| Formula | Space group | Case | Theory | Remark | Result |
|---|---|---|---|---|---|
| isolated Fe⁰–Os⁰ atom pair | - | lowest electronic state found, the interaction energy over the bare nuclei's repulsion | scalar-relativistic r²SCAN | not checked against measurements | Coulomb screening function at an internuclear distance of 0.7 Å 0.0174; Coulomb screening function at an internuclear distance of 0.8 Å 0.0111; Coulomb screening function at an internuclear distance of 0.9 Å 0.00713 |
| gas-phase reaction Ga(allyl) → Ga + allyl | - | - | PBE0-D3(BJ) | - | min. d(Ga-C) to the dissociating ligand, reactant structure 2.324 Å; max. Ga-C bond length, leaving ligand in reactant 2.351 Å; total Wiberg-Mayer bond index to the leaving ligand 1.24; net Bader charge on the leaving group in the reactant -0.51 e; electronic bond dissociation energy without fragment relaxation 254 kJ mol⁻¹ |
| carbon-doped oxide (SiCOH) with two CH3 for every three Si (amorphous Si₂₇C₁₈O₄₅H₅₄ model) | - | reaction Si-CH3 + CH3OH → Si-OCH3 + CH4 of one molecule with one Si-CH3 bond, at one 1.83 Å bond picked as typical, with the attacked Si bonded to 3 O and 1 C, and the leaving C to 3 H and 1 Si at angles of 108°, 111° and 113° to the bond | PBE0-D3(BJ) on r²SCAN+rVV10 geometries | the same calculation in r2SCAN+rVV10 missed its lab check on reaction energies; the glass is a bond-switching model | energy of reaction (referenced to the free gas and pristine glass, with the byproduct desorbed to the gas phase, negative when favorable) -1.12 eV |
| amorphous ternary oxide containing gallium and zinc in a mole ratio of 1 to 5 | - | O atom (bonded to 1 Ga and 3 Zn; 3.81 Å from the defect) at an O vacancy holding one H (charge +1; as H on metal; the missing O was bonded to 1 Ga and 2 Zn; nearest metals Ga at 1.9 Å, Zn at 2.0 Å, Zn at 2.6 Å, Zn at 2.8 Å and Zn at 2.9 Å) | r2SCAN meta-GGA | not checked against measurements; a learned potential made the glass; includes a lasting rearrangement of the glass; without the cell's charged background, about 0.2 eV higher per unit of positive charge; with the core hole its sign may differ | initial-state ΔBE(O 1s) vs. the O mean in the defect-free film 0.39 eV; initial-state O 1s core-level shift (CLS) from the same atom's binding energy in the pristine structure 0.00 eV |
| aqueous conversion of [Cd(HO2)(H2O)5]⁺ (octahedral, singlet, ligand bound by 1 O, protonated at O) to [Cd(HO2)(H2O)4]⁺ (trigonal bipyramidal, singlet, ligand bound by 1 O, protonated at O) | - | balanced by liquid water; ligand, in any protonation state: peroxide | r²SCAN-D4/SMD//B3LYP-D4 with no outer waters | not checked against measurements; a structure keeps a stray imaginary mode | change in standard Gibbs free energy at 25 °C 9.2 kJ mol⁻¹ |
| lone Cu adatom on the Ni-alloyed Ru(0001) surface, with Ni in 25% of top-layer sites | - | - | transition-state theory on r²SCAN+rVV10 | not checked against measurements; the program warned about an electronic state; the added element's arrangement is assumed; only a scale, as the barrier is under 3 kT | single-path hopping rate in the most favourable direction at 400 °C 1.4e+11 s⁻¹ |
| isolated Ca⁰–Lu⁰ atom pair | - | lowest electronic state found, classical scattering by the repulsive part of the potential, by centre-of-mass energy | scalar-relativistic Hartree-Fock | not checked against measurements | elastic momentum-transfer cross section Qm at 100 eV 4.49 Å²; elastic momentum-transfer cross section Qm at 300 eV 2.65 Å²; elastic momentum-transfer cross section Qm at 1000 eV 1.41 Å²; elastic momentum-transfer cross section Qm at 3000 eV 0.738 Å² |
| P42/nmc tetragonal HfO₂ containing 18.8% titanium on the metal sites | - | stress-free, one quasi-random Hf26Ti6O64 cell | r²SCAN+rVV10 | the tetragonal cell is distorted, and is tetragonal only on average | density ρ 9.408 g/cm3 |
| the gas-phase ligand exchange NbCl5 + SiH2I2 → NbCl4I + SiH2ClI | - | - | r²SCAN-D4//ωB97X-D3(BJ) | not checked against measurements | Δ‡H at 298 K (singlet PES, referenced to separated reactants) 69.9 kJ mol⁻¹ |
| loss of CH₂ from CH₂CN to give CN in the gas phase | - | parent molecule: cyanomethyl radical | B2GP-PLYP-D3(BJ)//ωB97X-D3(BJ) | not checked against measurements | bond dissociation energy (BDE) at 0 K 6.01 eV |
| H atom transfer from adsorbed CHNH₂ to the Si-terminated (112) surface of tetragonal WSi₂, leaving CNH₂* | - | - | RPBE//rev-vdW-DF2 | not checked against measurements; the surface itself rearranges | reaction energy with each species adsorbed separately -0.12 eV |
| gas-phase reaction Al(N(CH3)2)2(acac) → Al(N(CH3)2)2 + acac | - | acac: acetylacetonate | PBE0-D3(BJ) | not checked against measurements | ΔH_rxn at 298 K 545.6 kJ mol⁻¹; ΔS at 298 K and 1 bar 219 J/(mol K) |
| the reaction CH3CH2CH3* → CH3CH2CH2* + H* on Al-terminated γ-TiAl(110) | - | - | optB88-vdW//rev-vdW-DF2 | the same calculation in rev-vdW-DF2 missed its lab check | Ea from the adsorbed reactant 1.56 eV; apparent activation energy relative to the gas-phase reactant 1.23 eV |
| SiC | P63mc | F on C's site at the C core of the basal 30° Shockley partial, 4H polytype, Burgers vector 1/3⟨1-100⟩, line along ⟨11-20⟩, glide plane (0001), core structure: glide set, with its core atoms paired along the line, one defect per 12.3 Å of line | dielectric-dependent r²SCAN hybrid on r²SCAN geometries | the same calculation in r2SCAN missed its lab check in Si | defect–dislocation binding energy for q = +1, positive for attraction 3.61 eV |
| Al(CH₃)Cl₂(ads) → AlCl₂(ads) + CH₃(ads) on Cu(111) | - | - | harmonic transition-state theory on optB88-vdW//rev-vdW-DF2 | the same calculation in rev-vdW-DF2 missed its lab check on barriers | log₁₀ of the forward rate constant kf (s⁻¹) at 200 °C 4.5; log₁₀ of the forward rate constant kf (s⁻¹) at 300 °C 5.9; log₁₀ of the forward rate constant kf (s⁻¹) at 400 °C 6.9; log10 of the backward rate constant in site⁻¹ s⁻¹ at 300 °C and unit coverages 10.8; log10 of the reaction probability per incident gas molecule at 300 °C -0.6 |
| the gas-phase abstraction Ru(cymene)(tmm) + OH → Ru(cyclo[C(CH(CH2)(CH3))CHCHC(CH3)CHCH])(tmm) + H2O | - | cymene: p-cymene, tmm: trimethylenemethane | transition-state theory with Eckart tunneling on r²SCAN-D4//ωB97X-D3(BJ) | not checked against measurements | log10 of the high-pressure-limit rate constant (cm³ molecule⁻¹ s⁻¹) at 100 °C -10.4; log10 of the high-pressure-limit rate constant (cm³ molecule⁻¹ s⁻¹) at 200 °C -11.0; log10 of the high-pressure-limit rate constant (cm³ molecule⁻¹ s⁻¹) at 300 °C -11.4; log10 of the high-pressure-limit rate constant (cm³ molecule⁻¹ s⁻¹) at 400 °C -11.7 |